[HSE06 on r2SCAN+rVV10 geometries] wurtzite Al0.75Sc0.25N with 16.7% Y on the cation sublattice, (0001) thin film, -3% epitaxial strain, one Al28Sc12Y8N48 SQS supercell, lowest unconstrained path found for ferroelectric switching of 48 f.u. (remark: not checked against measurements): ΔEsw (switching barrier) = 45.5 meV per formula unit
[HSE06 on r2SCAN geometries] amorphous InGaZnO_x (In/Ga/Zn molar ratio 10/1/1), O atom (bonded to 3 In and 1 Zn; 3.29 Å from the defect) at interstitial H (charge +1; as a hydroxyl; nearest metals In at 2.6 Å, In at 2.6 Å, Ga at 2.7 Å, In at 3.1 Å and Zn at 3.2 Å) (remark: such values missed their lab check; a learned potential made the glass; the sign means little, as η is near 1): oxygen-17 quadrupolar coupling C_Q = 2.12 MHz
[ωB97X-D3(BJ)] gaseous SbH2(OMe), name: dihydrido(methoxo)antimony: Sb–H distance (center to ligand) = 1.714 Å, d(Sb–O) = 1.954 Å, angle between two Sb–H bonds = 90 °, angle H-Sb-O = 96 °
[ωB97M-V/SMD//B3LYP-D4 with no outer waters] [Bi(OH)(H2O)5]2+ in water, pentagonal pyramidal, singlet: Wiberg index for the bismuth–hydroxide bond = 0.75, smallest Bi–O(water) Wiberg bond index (WBI) = 0.22, maximum Bi–OH₂ Wiberg bond index = 0.24
[DFT (LDA)] rock salt AlN with Ca on 8.33% of the cation sites and Zr on 8.33% of the cation sites, stress-free, one quasi-random Al40Ca4Zr4N48 cell (remark: the same calculation in r2SCAN+rVV10 missed its lab check): energy above the wurtzite phase = 174.1 meV per formula unit
[DFT (LDA)] wurtzite ZnO with 25% Ca on the cation sublattice, (0001) film, equibiaxial strain +1%, one SQS realization (Zn36Ca12O48), single polarization domain (remark: not checked against measurements): stiffness coefficient C11 = 183 GPa, stiffness coefficient C12 = 120 GPa, stiffness coefficient C13 = 105 GPa, stiffness coefficient C33 = 137 GPa, stiffness coefficient C44 = 38 GPa
[DD-r2SCAN] β-Si3N4 in No. 176, point defect C_i, total magnetization (μB): 2 for q = 0, 1 for q = -1: acceptor ionization energy (0/−) = 3.10 eV, (0/−) CTL below the CBM = 3.86 eV
[DD-r2SCAN] GaP, point defect Ge_P, most stable geometry for each charge state (remark: not checked against measurements): acceptor ionization energy (0/−) = 0.29 eV, pressure coefficient of the (0/-1) charge transition level with respect to the valence band edge = -3 meV/GPa, d(EC − ET)/dp, 0/-1 level = -14 meV/GPa; vs experiment: GaP (F-43m): defect level above the valence band = 257 meV (for Ge, acceptor)
[HSE06 on r2SCAN geometries] low-density a-InGaZnO4 (ρ = 5.53 g/cm³), Ga atom (bonded to 4 O; 2.31 Å from the defect) at interstitial H (charge -1; as a hydroxyl; nearest metals Ga at 2.3 Å, Zn at 2.6 Å, In at 2.8 Å, In at 2.8 Å and Zn at 2.9 Å) (remark: such values missed their lab check; a learned potential made the glass; it may ionize in a larger cell; metals trap two of the electrons, and in HSE06 such forms are almost never as stable as charge +1; includes a lasting rearrangement of the glass): ⁷¹Ga quadrupole coupling C_Q (eQV_zz/h) = -20.8 MHz
[DFT-r2SCAN] Pd3La7 in No. 186, structure optimized with r2SCAN: ρλ along the a axis at constant λ = 38.2 ×10⁻¹⁶ Ω m², ρ₀λ product along c (constant mean free path approximation) = 22.2 ×10⁻¹⁶ Ω m², resistivity-mean free path product ρλ in the constant-λ approximation (from the orientationally averaged conductivity) = 30.8 ×10⁻¹⁶ Ω m²
[optB86b-vdW on r2SCAN geometries] TaN in No. 187, W diffusion via vacancies, substitutional on the Ta site, paired with V_Ta (remark: the same calculation in r2SCAN missed its lab check): Ea for diffusion at constant cv = 3.58 eV
[ωB97M-V/SMD//B3LYP-D4] Si–O bond cleavage in Si(OH)F2-OSiH3 (a cluster model of SiO2) by HF2⁻ in aqueous solution, 2 additional explicit water molecules, 1 M etchant, associative mechanism (remark: this method missed its lab check): electronic energy ΔE of the prereaction complex referenced to the free reactants = -45.1 kJ mol⁻¹, electronic energy ΔE of the first TS (formation of the silicon-fluorine bond) with the isolated reactants as zero = -42.7 kJ mol⁻¹, electronic energy of intermediate 1 (adduct) referenced to the infinitely separated reactants = -72.2 kJ mol⁻¹, electronic energy of the second transition state relative to the separated reactants (Si-F forms and 3 H transfers) = -39.2 kJ/mol, electronic energy of the adduct intermediate IM2 with respect to the separated reactants = -101.2 kJ mol⁻¹, E(TS3) − E(separated reactants) for the step with 3 H transfers = -56.1 kJ mol⁻¹
[DFT-PBEsol] wurtzite GaN with Sc on 33.3% of the cation sites, (0001) film at -2% biaxial strain, one quasi-random Ga32Sc16N48 cell, single domain (remark: the same calculation in r2SCAN+rVV10 missed its lab check): effective d33 of a film clamped by its substrate, along the film normal = 3.86 pm/V
[r2SCAN molecular dynamics] Ge in No. 227, primary knock-on germanium atom, 144-atom simulation box at 0 K, 4 bonded Ge neighbours, knock-on along [-0.04 -0.73 1] at 35° to the direction towards one of them, Ge atom 4.0 Å forward along the recoil axis and 0.6 Å off it (remark: not checked against measurements): TDE for any surviving defect = 49.1 eV, displacement threshold Td for generating any Frenkel pair = 49.1 eV
[PBEsol ΔSCF on r2SCAN+rVV10 geometries] bare (111)-oriented copper surface, Al atom (bonded to 2 C, and to 3 Cu of the surface) of intact adsorbed AlHMe2, θ = 1.14 nm⁻² (remark: its lab check passed, but had no case like this; its calibration, in a metal, may not carry over): binding energy Eb of the aluminum 2p3/2 level with respect to the Fermi energy after calibration to one experimental line = 72.25 eV
[PBE0-D3(BJ)/SMD//B3LYP-D4] the aqueous cleavage of the Si-Si bond of Si(AsH2)(SiH3)(OH)-SiH3 (a cluster model of silicon with arsenic) by OH⁻, 3 further explicit waters, etchant at 1 mol/L, associative path (remark: this method missed its lab check; the change with temperature is unreliable): log10 of the Eyring rate constant per bond (s⁻¹) at 80 °C and 1 M etchant = 3.5
[LAK on r2SCAN geometries] rhombohedral (R3m) InGaZnO4 in which 6.25% of the Zn is replaced by Lu ([Lu] = 7.7×10²⁰ cm⁻³), crystal with separate Ga and Zn layers, neutral dopants in a periodic supercell, undoped r2SCAN lattice parameters, without SOC (remark: not checked against measurements): electron–dopant scattering potential (rms matrix element × cell volume) for states 0.60 Å⁻¹ apart and 1.09 eV from the band edge = 8 eV Å³
[ωB97M-V/SMD//B3LYP-D4] NH3-aided reaction of SiF3-N(SiH3)2 (SiN cluster model) with liquid water to break the Si-N bond, 3 additional explicit water molecules, 1 M etchant, associative mechanism (remark: this method missed its lab check): ΔGRC relative to isolated reactants (T = 25 °C) = 32.6 kJ mol⁻¹, relative free energy ΔG of the adduct IM1 at 25 °C (separated reactants taken as zero) = 6.4 kJ mol⁻¹, ΔG(separated reactants → adduct Int2) at 25 °C = -41.4 kJ mol⁻¹, Gibbs free energy of TS3 (H transfer) relative to the separated reactants at 25 °C = 16.6 kJ mol⁻¹, G(INT3, adduct) − G(separated reactants) at 25 °C = 6.0 kJ mol⁻¹, ΔG‡ of TS4 measured from the separated reactants at 25 °C (Si–N scission and H transfer) = 7.2 kJ mol⁻¹
[PBEsol ΔSCF on r2SCAN+rVV10 geometries] hydroxylated α-cristobalite SiO2(101) (single silanols, 4.9 OH/nm²), O atom (in C6H19N3OTa; bonded to H and Ta; accepting 2 H bonds from O, donating an H bond to O) of the adsorbed product of the step O-Ta(NMe2)4* + H2O → O-Ta(NMe2)3(OH)* + HNMe2 (earlier: Ta(NMe2)5 binds at O-H and loses NMe2 as HNMe2), θ = 0.61 nm⁻² (remark: its lab check passed, but had no case like this; the product may have lower forms): BE(O 1s) relative to E_vac of the surface prior to adsorption (single-line experimental calibration) = 536.86 eV, ΔBE(O 1s) vs. the substrate peak = -1.08 eV
[PW6B95-D3(BJ)//ωB97X-D3(BJ)] the gas-phase protolysis MoH2Cp2 + HI → MoHCp2I + H2 (remark: the same calculation in ωB97M-V missed its lab check on activation energies): singlet TS enthalpy relative to isolated reactants (T = 298 K) = 57.7 kJ mol⁻¹
[DFT-HSE06] wurtzite AlN with Zn on 16.7% of the cation sites and Ge on 16.7% of the cation sites, stress-free, one quasi-random Al32Zn8Ge8N48 cell: piezoelectrically stiffened longitudinal sound velocity along the c axis = 9.59 km/s
[detailed balance with unit sticking on rev-vdW-DF2] Al(C2H5)2(EtCp) adsorbed on Al/Ir-terminated IrAl(110) (remark: this method missed its lab check on binding energies): log10 k_des(200 °C) in s⁻¹ = -13.7, log10 k_des(300 °C) in s⁻¹ = -7.5, log10 k_des(400 °C) in s⁻¹ = -3.2
[r2SCAN+rVV10] cristobalite-like GeSe2 in No. 122, point defect Si_Se: distance between Si and its nearest neighbor Ge in the -1 charge state = 2.43 Å, Si displacement from the ideal lattice site, charge state -1 = 0.77 Å, distance between Si and its nearest neighbor Se in the -2 charge state = 2.39 Å, Si displacement from the ideal lattice site, charge state -2 = 0.31 Å
[rev-vdW-DF2//r2SCAN+rVV10] a-Al2O3 (7.2 OH/nm²), reaction OH* + CF3COOH → O2CCF3* + H2O, A = 1.11 nm² per cell (remark: not checked against measurements; one patch of a glass that a learned potential made; the slab has a lower form): ΔEr for forming the adsorbed products from the non-interacting reactants = -1.18 eV, energy of the separated products relative to the separated reactants = 0.14 eV, reaction energy for desorption of the gaseous product = 1.32 eV